DFT results

With r²SCAN, we obtain for BiAmRu2O7 [Imma] a modulus of the Am atomic spin moment with SO coupling of 5.01 Bohr magnetons, a modulus of the Ru atomic spin moment with SO coupling of 1.01 Bohr magnetons and a net μ_spin (SOC) of 5.68 μB per formula unit.
With r²SCAN, we obtain for iridium-193 Mössbauer spectra of Nd2Ir7 [R-3m] an average isomer shift relative to Ir metal of 0.87 mm/s.
Calculations on CsCuPaTe3 [Cmcm] with r2SCAN+rVV10 yield a Cu–Te nearest-neighbor distance of 2.63 Å, a Pa–Te nearest-neighbor distance of 3.04 Å and a Cs–Te nearest-neighbor distance of 3.77 Å.
With r²SCAN, we obtain for CeSm2ErN4 [P2/m] a volume per atom of 15.6 A^3/atom.
Calculations on ZnS [P3m1] with r²SCAN yield a 11 component of the elastic stiffness tensor in Voigt notation of 130 GPa, a 12 component of the elastic stiffness tensor in Voigt notation of 59.4 GPa, a 13 component of the elastic stiffness tensor in Voigt notation of 45.1 GPa, a 33 component of the elastic stiffness tensor in Voigt notation of 147 GPa, a 44 component of the elastic stiffness tensor in Voigt notation of 30.7 GPa and a 14 component of the elastic stiffness tensor in Voigt notation of 4.4 GPa.
With r2SCAN+U, we obtain for ZnNi2O3(O2) [C2/m] a magnetization M of 0.00 μB/atom.
With r²SCAN, we obtain for MnNiRh14 [P4/mmm] a Ni–Rh nearest-neighbor distance of 2.66 Å, a closest Rh–Rh contact distance of 2.67 Å and a Mn–Rh nearest-neighbor distance of 2.68 Å.
With r2SCAN+U+rVV10, we obtain for RbNiInCl6 [P312] an electron effective mass in the ab plane of 29 m_0 and an electron effective mass along c of 26 m_0.
Calculations on Y2ScRhGa3Ge2 [Amm2] with r²SCAN yield a reflectance at a wavelength of 450 nm of 54 %, a reflectance at a wavelength of 550 nm of 49 %, a reflectance at a wavelength of 633 nm of 51 % and a reflectance at a wavelength of 650 nm of 52 %.
Calculations on Zr2N2Se [Immm] with HSE yield a theoretical VBM–CBM gap of 2.49 eV.
Calculations on Gd2GePo [R-3m] with r2SCAN+rVV10 yield a Gd–Ge nearest-neighbor distance of 2.93 Å and a Gd–Po nearest-neighbor distance of 3.24 Å.
With r2SCAN shifted to the HSE06 gap + SOC, we obtain for Cs2KIrF6 [Fm-3m] an optical absorption edge at 10 μm⁻¹ (direct transitions only) of 8.96 eV, an absorption coefficient at 589 nm from direct transitions of 0.00 per μm and a photovoltaic efficiency limit of a 0.5 μm film from direct optical transitions of 0.0 %.